When Sc2Si2N4Se (P-3, trigonal) is calculated with r2SCAN+rVV10, the cell volume per atom is 13.5 Å^3/atom.
We ran r2SCAN+rVV10 on Mg2Sc2Se5 (C2/m, monoclinic) and found that its mass per unit volume is 4.38 g/cm^3 and its signed distance to the hull of all other phases (positive above) is 16 meV atom⁻¹.
When Co6IrPd (Fm-3m) is calculated with DFT (r2SCAN), the cell volume per atom is 12.1 Å^3/atom.
When Cu6HfO8 (Fm-3m, cubic) is calculated with r2SCAN+U, the theoretical minimum direct energy gap is 1.27 eV.
We ran DFT (r2SCAN) on NaAg2Cu2Fe5Se10 (P222, orthorhombic) and found that its mass per unit volume is 4.64 g/cm^3, its signed distance to the hull of all other phases (positive above) is 18 meV atom⁻¹ and its cohesion energy is 3.59 eV atom⁻¹.
When Mo3S7 (Cmcm, orthorhombic) is calculated with r2SCAN+rVV10, the cell volume per atom is 20.6 Å^3/atom.
We ran r2SCAN+rVV10 on Fe5AsN4 (P-3m1, trigonal) and found that its cell volume per atom is 11.8 Å^3/atom.
We ran DFT (r2SCAN) on MnFe3C (Pm-3m, cubic) and found that its mass per unit volume is 6.80 g/cm^3, its signed distance to the hull of all other phases (positive above) is 171 meV atom⁻¹, its cohesion energy is 4.82 eV atom⁻¹ and its N(EF) is 0.88 per eV per atom.
When In3B4 (C2/m, monoclinic) is calculated with DFT-PBEsol, the cell volume per atom is 15.9 Å^3/atom.
We ran DFT (r2SCAN) on orthorhombic CuGeO3 (Pmma, orthorhombic) and found that its net magnetization is 0.00 μB/atom.
When the (10-10) surface of PtHg (P6/mmm) is calculated with DFT (r2SCAN), the surface energy σ is 0.96 J m⁻².
We ran r2SCAN+U+rVV10 on V2O5 (C2/m) and found that its mass per unit volume is 3.46 g/cm^3. In experiments on V2O5 (Pmmn), the density is 3.32 g/cm³ (293 K).